Calculated properties

Formula  Space group  Functional  Result
La2CuAl7  P4mm, #99  DFT (r2SCAN)  bare conduction-electron plasma energy E_p 2.88 eV; minimum principal-axis bare plasma energy ħω_p,min 2.57 eV; lowest bulk plasmon energy 13.64 eV; −ε_1/ε_2 at 633 nm 0.11; solar absorptivity of the opaque material 37 %; VLT (10 nm film) 17 %
Hf2Ni3Sn2  R3m  DFT (r2SCAN)  bare conduction-electron plasma energy E_p 2.46 eV; lowest bulk plasmon energy 16.68 eV; solar absorptivity of the opaque material 53 %; VLT (10 nm film) 25 %; hyperbolic spectral bandwidth Δ(ħω) 0.00 eV; mean imaginary part of the interband dielectric function from 800 to 2500 nm 21
FeNi4  I4/m, #87  DFT (r2SCAN)  bare conduction-electron plasma energy E_p 6.30 eV; lowest bulk plasmon energy 11.65 eV; −ε_1/ε_2 at 633 nm 0.38; solar absorptivity of the opaque material 30 %; VLT (10 nm film) 17 %; hyperbolic spectral bandwidth Δ(ħω) 0.00 eV
FeRh4PdGa2  P4/mmm  DFT (r2SCAN)  bare conduction-electron plasma energy E_p 4.32 eV; minimum principal-axis bare plasma energy ħω_p,min 4.13 eV; solar absorptivity of the opaque material 40 %; VLT (10 nm film) 16 %; hyperbolic spectral bandwidth Δ(ħω) 0.00 eV; mean imaginary part of the interband dielectric function from 800 to 2500 nm 30
Ba2PdGa3Al4  P-4m2, #115  DFT (r2SCAN)  bare conduction-electron plasma energy E_p 3.79 eV; minimum principal-axis bare plasma energy ħω_p,min 2.81 eV; lowest bulk plasmon energy 12.03 eV; solar absorptivity of the opaque material 41 %; VLT (10 nm film) 18 %; hyperbolic spectral bandwidth Δ(ħω) 0.00 eV
CuPdSe  C2/m  DFT (r2SCAN)  bare conduction-electron plasma energy E_p 3.92 eV; minimum principal-axis bare plasma energy ħω_p,min 3.47 eV; lowest bulk plasmon energy 17.14 eV; solar absorptivity of the opaque material 45 %; VLT (10 nm film) 34 %; hyperbolic spectral bandwidth Δ(ħω) 0.00 eV
CrMnFe2  Immm, #71  DFT (r2SCAN)  bare conduction-electron plasma energy E_p 3.91 eV; minimum principal-axis bare plasma energy ħω_p,min 2.78 eV; lowest bulk plasmon energy 16.17 eV; solar absorptivity of the opaque material 43 %; VLT (10 nm film) 16 %; hyperbolic spectral bandwidth Δ(ħω) 0.00 eV
Zr2IrAu  Amm2, #38  DFT (r2SCAN)  bare conduction-electron plasma energy E_p 3.46 eV; minimum principal-axis bare plasma energy ħω_p,min 3.15 eV; lowest bulk plasmon energy 13.61 eV; solar absorptivity of the opaque material 43 %; VLT (10 nm film) 26 %; hyperbolic spectral bandwidth Δ(ħω) 0.00 eV
Mg4Pd3Pt2  P-3m1  DFT (r2SCAN)  bare conduction-electron plasma energy E_p 5.43 eV; minimum principal-axis bare plasma energy ħω_p,min 5.37 eV; lowest bulk plasmon energy 13.60 eV; −ε_1/ε_2 at 633 nm 0.68; solar absorptivity of the opaque material 31 %; VLT (10 nm film) 32 %
RuZnSi4  I4/mcm, #140  DFT (r2SCAN)  bare conduction-electron plasma energy E_p 2.10 eV; minimum principal-axis bare plasma energy ħω_p,min 1.48 eV; lowest bulk plasmon energy 19.81 eV; solar absorptivity of the opaque material 48 %; VLT (10 nm film) 14 %; hyperbolic spectral bandwidth Δ(ħω) 0.00 eV
Nb4ZnB  P4/mcc, #124  DFT (r2SCAN)  bare conduction-electron plasma energy E_p 3.40 eV; minimum principal-axis bare plasma energy ħω_p,min 3.12 eV; lowest bulk plasmon energy 19.52 eV; solar absorptivity of the opaque material 39 %; VLT (10 nm film) 17 %; hyperbolic spectral bandwidth Δ(ħω) 0.00 eV
Zr2GeC MAX phase  -  DFT (r2SCAN)  bare conduction-electron plasma energy E_p 4.66 eV; minimum principal-axis bare plasma energy ħω_p,min 4.12 eV; lowest bulk plasmon energy 18.78 eV; solar absorptivity of the opaque material 46 %; VLT (10 nm film) 23 %; hyperbolic spectral bandwidth Δ(ħω) 0.00 eV
Sr2RhN2  I4/mmm  DFT (r2SCAN)  bare conduction-electron plasma energy E_p 1.89 eV; minimum principal-axis bare plasma energy ħω_p,min 1.74 eV; lowest bulk plasmon energy 4.41 eV; width of the transparent region above the plasmon frequency 0.00 eV; solar absorptivity of the opaque material 69 %; VLT (10 nm film) 40 %
BaMg9Au3  C2/m  DFT (r2SCAN)  bare conduction-electron plasma energy E_p 4.15 eV; minimum principal-axis bare plasma energy ħω_p,min 3.77 eV; lowest bulk plasmon energy 9.69 eV; −ε_1/ε_2 at 633 nm 1.0; solar absorptivity of the opaque material 24 %; VLT (10 nm film) 27 %
BaPdZnSb2  P4/nmm, #129  r²SCAN+rVV10  bare conduction-electron plasma energy E_p 3.05 eV; minimum principal-axis bare plasma energy ħω_p,min 1.94 eV; lowest bulk plasmon energy 11.69 eV; solar absorptivity of the opaque material 49 %; VLT (10 nm film) 37 %; hyperbolic spectral bandwidth Δ(ħω) 0.00 eV
BaLaCu2As2  P-3m1, #164  DFT (r2SCAN)  bare conduction-electron plasma energy E_p 2.34 eV; minimum principal-axis bare plasma energy ħω_p,min 0.71 eV; lowest bulk plasmon energy 12.38 eV; solar absorptivity of the opaque material 61 %; VLT (10 nm film) 30 %; hyperbolic spectral bandwidth Δ(ħω) 0.00 eV
BaIn6Ge2  P4/mmm, #123  DFT (r2SCAN)  bare conduction-electron plasma energy E_p 5.45 eV; lowest bulk plasmon energy 11.30 eV; −ε_1/ε_2 at 633 nm 0.84; solar absorptivity of the opaque material 24 %; VLT (10 nm film) 16 %; hyperbolic spectral bandwidth Δ(ħω) 0.00 eV
Mo2As3P  Cm  DFT (r2SCAN)  bare conduction-electron plasma energy E_p 2.60 eV; minimum principal-axis bare plasma energy ħω_p,min 1.81 eV; lowest bulk plasmon energy 22.27 eV; solar absorptivity of the opaque material 53 %; VLT (10 nm film) 24 %; hyperbolic spectral bandwidth Δ(ħω) 0.00 eV
NiPdAuIn  F-43m  DFT (r2SCAN)  bare conduction-electron plasma energy E_p 6.60 eV; −ε_1/ε_2 at 633 nm 0.38; solar absorptivity of the opaque material 35 %; VLT (10 nm film) 29 %; mean imaginary part of the interband dielectric function from 800 to 2500 nm 15
NbNiRh  Amm2, #38  DFT (r2SCAN)  bare conduction-electron plasma energy E_p 2.50 eV; minimum principal-axis bare plasma energy ħω_p,min 1.90 eV; lowest bulk plasmon energy 11.53 eV; solar absorptivity of the opaque material 40 %; VLT (10 nm film) 14 %; hyperbolic spectral bandwidth Δ(ħω) 0.00 eV
YNb6Sn6  P6/mmm, #191  DFT (r2SCAN)  bare conduction-electron plasma energy E_p 2.30 eV; minimum principal-axis bare plasma energy ħω_p,min 2.01 eV; lowest bulk plasmon energy 17.12 eV; solar absorptivity of the opaque material 45 %; VLT (10 nm film) 26 %; hyperbolic spectral bandwidth Δ(ħω) 0.00 eV
half-Heusler MgPdSb  -  DFT (r2SCAN)  bare conduction-electron plasma energy E_p 6.27 eV; lowest bulk plasmon energy 2.14 eV; width of the transparent region above the plasmon frequency 0.32 eV; −ε_1/ε_2 at 633 nm 1.9; solar absorptivity of the opaque material 36 %; VLT (10 nm film) 86 %
Ca3PdGa3  C2/m  DFT (r2SCAN)  bare conduction-electron plasma energy E_p 2.73 eV; minimum principal-axis bare plasma energy ħω_p,min 1.99 eV; lowest bulk plasmon energy 12.25 eV; −ε_1/ε_2 at 633 nm 0.54; solar absorptivity of the opaque material 39 %; VLT (10 nm film) 34 %
VNi4Zn3  P4/mmm, #123  DFT (r2SCAN)  bare conduction-electron plasma energy E_p 5.01 eV; minimum principal-axis bare plasma energy ħω_p,min 4.89 eV; lowest bulk plasmon energy 13.57 eV; −ε_1/ε_2 at 633 nm 0.35; solar absorptivity of the opaque material 36 %; VLT (10 nm film) 24 %